Computed values

Q: What does optB86b-vdW on r²SCAN geometries give for Pt migration by the interstitial mechanism in TiAlN2 (space group I41/amd) (an ordered alloy) (remark: not checked against measurements)?
A: The energy barrier for migration parallel to [100] is 2.03 eV, the Em (3D) is 2.32 eV and the solution energy at the highest saddle point, relative to bulk Pt is 11.29 eV.

Q: What does rev-vdW-DF2//r²SCAN+rVV10 give for WF6 adsorbed on a full inhibitor layer of bis(dimethylamino)dimethylsilane (bound by SiMe2(NMe2)2 → SiC4H12N* + C2H6N*; 1.1 per nm²), less one molecule per cell, on clean (100)-oriented TiN surface (A = 1.78 nm² per cell) (remark: not checked against measurements; its electronic state is in doubt)?
A: The adsorption energy for molecular (undissociated) adsorption, negative if favourable is -3.24 eV.

Q: What does rev-vdW-DF2 give for splitting of chemisorbed SiCl2 into adsorbed SiCl and a chlorine adatom on Si-terminated WSi2(112) with the tetragonal structure?
A: The chlorine-silicon distance in the activated complex (bond being broken) is 2.30 Å, the abs(ν_imag) at the TS, rigid slab is 65 cm⁻¹, the Bader charge on the adsorbate in the transition state (net) is -0.38 e and the ΔE_ZPE‡ for the forward reaction is -0.02 eV.

Q: What does CCSD(T)//ωB97X-D3(BJ) give for the gas-phase dissociative ionization e⁻ + TiCl(OMe)2 → Ti(OMe)2⁺ + Cl + 2 e⁻ (remark: not checked against measurements)?
A: The thermodynamic threshold energy at 0 K is 11.37 eV.

Q: What does harmonic transition-state theory on r²SCAN+rVV10//rev-vdW-DF2 give for the reaction CO2* → CO* + O* on Mo(110) precovered with 6.2 O per nm² (1.12 nm² cell) (remark: the same calculation in rev-vdW-DF2 missed its lab check on clean surfaces' barriers; the layer rearranges into a higher form than its reference, and a lower one may exist)?
A: The log₁₀ of the forward rate constant kf (s⁻¹) at 200 °C is 10.6, the log₁₀ of the forward rate constant kf (s⁻¹) at 300 °C is 11.1, the log₁₀ of the forward rate constant kf (s⁻¹) at 400 °C is 11.5 and the lg(k_rev/s⁻¹) at 300 °C, site-normalised, unit coverages is -3.8.

Q: What does r²SCAN + harmonic transition-state theory give for the •Si≡Si3 defect near the HfO2/Si(001) interface (0.7 Å into the Si from interface 2, the lower (001) face of Si against HfO2, total charge +1, reaction: Si-H → bare Si + H in a nearby bond) (remark: one path at one site in one model; the atom ends bonded to another, not bare; the products have a lower arrangement; a carrier stays in the bands, so the reacting atoms have another charge; only H's modes are counted; no tunnelling; the same calculation in HSE06 missed its lab check)?
A: The reverse-rate isotope ratio, H over D, at T = 125 °C is 1.8 and the reverse-rate isotope ratio, H over D, at T = 400 °C is 1.6.

Task: estimate the BEEF-vdW on rescaled rev-vdW-DF2 geometries result for the Ge_Pd defect 1.9 Å below the Pd(100) surface (remark: the same calculation in rev-vdW-DF2 missed its lab check on pure metals).
Answer: E_f(Ge_Pd) with respect to solid Ge and Pd -1.68 eV and ΔE_seg (this site minus the equivalent site at 3.9 Å depth) -0.04 eV

Q: What does r²SCAN with HSE06 band edges give for a B_Ge center in zinc-blende GeSi (chemical potentials referenced to the elemental phases) (remark: not checked against measurements)?
A: The formation energy with the Fermi level at midgap is 0.46 eV and the lowest-formation-energy charge state at midgap is -1 e.

Q: What does r²SCAN give for Si replacing Al at the Σ7 (321) symmetric tilt boundary about [-111] in CsCl-type RuAl (most favorable segregation site, 1 solute per 1.00 nm²)?
A: The distance between the silicon solute and its closest ruthenium neighbor is 2.37 Å, the distance between the silicon solute and its closest aluminum neighbor is 2.71 Å, the Bader charge of the silicon solute is 0.71 e and the V_Vor(Si solute) is 12.2 Å3.

Q: What does optB88-vdW//rev-vdW-DF2 give for CCF2* dissociation to CCF* + F* at the (111) surface of iridium (remark: the same calculation in rev-vdW-DF2 missed its lab check)?
A: The activation energy from the adsorbed reactant is 0.86 eV.

Task: estimate the r²SCAN+rVV10 result for wurtzite AlN with Sc on 41.7% of the cation sites ((0001) film at +3% biaxial strain, one quasi-random Al28Sc20N48 cell) (remark: this method missed its lab check).
Answer: high-frequency relative permittivity ε∞ perpendicular to c 5.25 and high-frequency dielectric constant parallel to the c axis 5.66

Q: What does r²SCAN+rVV10 give for a rutile TiO2 supercell (8 formula units) with 1 Ge substituting for Ti (biaxially strained (001) film, ε = -2%, space group C2/m) (remark: not checked against measurements)?
A: The calculated VBM–CBM gap is 2.2 eV.

Task: estimate the ωB97M-V//ωB97X-D3(BJ) result for the gas-phase reaction Mo(cyclo[CH2CHCHCHCHCHCH])(CO)2 + Si(OH)(NH2)3 → MoH(cyclo[CH2CHCHCHCHCHCH])(OSi(NH2)3)(CO)2 (second reactant: a molecular model of a silanol on nitride; surface modeled: silicon nitride) (remark: not checked against measurements).
Answer: ΔH‡(298 K) relative to separated reactants on the singlet surface 5.5 kJ/mol

Task: estimate the LAK on r²SCAN geometries result for a Zn atom (bonded to 5 O; 3.93 Å from the defect) at interstitial H (charge +1; as a hydroxyl; nearest metals Zn at 2.5 Å, Ga at 2.5 Å, In at 2.6 Å, In at 3.4 Å and In at 3.4 Å) in amorphous InGaZnO4 (a-InGaZnO4) (remark: such values missed their lab check; a learned potential made the glass).
Answer: ⁶⁷Zn quadrupolar coupling constant C_Q 14.3 MHz

Task: estimate the transition-state theory on RPBE//r²SCAN+rVV10 result for the etch step (*Si)SiF3 + *Si-F → *Si + *Si + SiF4(g) (SiF4 leaving, with a neighbour's F; once the site has reacted with 2 F2) on (2×1)-reconstructed Si(100) carrying one F on every dimer atom (surface area of 1.18 nm² per cell) (remark: r2SCAN+rVV10 missed its lab check on barriers).
Answer: log10 k for crossing the barrier at 25 °C (k in s⁻¹) -6.1, log10 k for crossing the barrier at 250 °C (k in s⁻¹) 2.3 and log10 k for crossing the barrier at 600 °C (k in s⁻¹) 6.9

Task: estimate the r²SCAN+rVV10 result for Bi adatom on free-standing 1H-WSe2 monolayer with a W monovacancy (transition-state structure for through-plane migration across the sheet).
Answer: Δz from the sheet mid-plane (positive upward) -1.74 Å, atoms-in-molecules (AIM) charge on Bi 0.77 e, Hirshfeld spin population of Bi, N↑ − N↓ 0.60 μ_B, total magnetic moment 1 μ_B, minimum Bi–Se separation 2.60 Å and sheet distortion energy (E_dist) 2.24 eV